{"formula": "alpha-quartz SiO2", "sg": "P3221", "case": "C on Si's site next to F on O's site, charge 0, spin 1/2, about C1 symmetry, nucleus: O with 1 C at 1.36 Å and 1 Si at 1.64 Å, 1.36 Å from the atom with the most spin", "xc": "r2SCAN on HSE06 geometries", "remark": "in a test radical the isotropic part was over 25% off the all-electron value", "¹⁷O A_iso [MHz]": -20.9, "oxygen-17 anisotropic hyperfine constant b, defined by A∥ = a + 2b [MHz]": -17.3}